Calculated properties

At the r²SCAN level, an O atom (bonded to 3 In and 1 Zn; 3.45 Å from the defect) at interstitial H (charge -1; as a hydroxyl; nearest metals Ga at 2.6 Å, In at 2.7 Å, In at 2.7 Å, In at 2.9 Å and Zn at 3.0 Å) in amorphous InGaZnO4 of low density (5.24 g/cm³) (remark: not checked against measurements; a learned potential made the glass; metals trap two of the electrons, and in HSE06 such forms are almost never as stable as charge +1; includes a lasting rearrangement of the glass; without the cell's charged background, about 0.2 eV higher per unit of positive charge; with the core hole its sign may differ) shows an initial-state O 1s core-level binding energy shift relative to the O average in the defect-free film of 0.12 eV and an initial-state chemical shift of the O 1s XPS binding energy from the same atom's defect-free value of -0.11 eV.